DFT results

Q: What does MACE-MPA-0 (machine-learned potential) give for a two-dimensional (2D) nanosheet of BiTeI (+1% in-plane biaxial strain) (remark: without LO-TO splitting)?
A: The highest zone-center phonon frequency is 150 cm⁻¹.

Task: estimate the PET-OMat-S (machine-learned potential) result for KTiSSe [Pmm2, #25] (remark: without LO-TO splitting).
Answer: highest zone-center phonon frequency 316 cm⁻¹

Q: What does PBEsol give for SiPb [Fm-3m] (remark: without LO-TO splitting)?
A: The highest zone-center phonon frequency is 193 cm⁻¹.

Task: estimate the PBEsol result for a two-dimensional (2D) nanosheet of ordered Mg0.5Cd0.5I2 (remark: without LO-TO splitting).
Answer: highest zone-center phonon frequency 247 cm⁻¹